Computed values

When an O atom (bonded to H and P; donating an H bond to O) of intact adsorbed BuPO3H2 on SiO₂ (amorphous, 4.1 surface F per nm²) (areal coverage of 0.69 per square nanometer) is calculated with r2SCAN+rVV10 (remark: one small patch, and a learned potential made the glass; the surface is metastable, as it has a lower form), the r(O-H) is 1.00 Å, the r(O-P) is 1.56 Å, the H···acceptor distance of the hydrogen bond donated to O is 1.74 Å and the height relative to the topmost heavy atom of the surface before adsorption is -2.7 Å. When an O atom (in Cl2HHfO; bonded to H and Hf, and to Zr of the surface) of the adsorbed product of the step O-HfCl3* + H2O → O-HfCl2(OH)* + HCl (earlier: HfCl4 binds at O-H and loses Cl as HCl) on hydroxylated monoclinic ZrO2(001), with 7.5 bridging OH per nm² (coverage 0.93 per nm²) is calculated with r2SCAN+rVV10 (remark: the product may have lower forms), the r(O-H) is 0.96 Å, the r(O-Hf) is 2.03 Å, the adsorbate–substrate bond distance d(O–Zr) is 2.22 Å and the height relative to the topmost heavy atom of the surface before adsorption is 0.8 Å. We ran r2SCAN+rVV10 on an O atom (bonded to H and O, and to Hf of the surface; donating an H bond to O) of intact adsorbed H2O2 on bare m-HfO₂(1̄11) surface (areal coverage of 0.76 per square nanometer) (remark: at best metastable, as a reacted form is lower) and found that its r(O-H) is 1.11 Å, its bonded O–O distance is 1.45 Å, its adsorbate–substrate bond distance d(O–Hf) is 2.22 Å, its H···acceptor distance of the hydrogen bond donated to O is 1.37 Å and its height relative to the topmost heavy atom of the surface before adsorption is 0.7 Å. When a surface O atom (bonded to H and Zn; accepting an H bond from O; 0.6 Å above the adsorbate-free surface's top heavy atom) beside reacted B2H6 (rearranged) on hydroxyl-terminated wurtzite ZnO(0001) with bridging OH at a surface density of 5.6 nm⁻² (areal coverage of 0.92 per square nanometer) is calculated with r2SCAN+rVV10 (remark: the slab has an unscreened polarization field; other products may be lower), the r(O-H) is 0.96 Å, the r(O-Zn) is 1.94 Å and the H···A distance as acceptor A in O–H···A is 1.42 Å.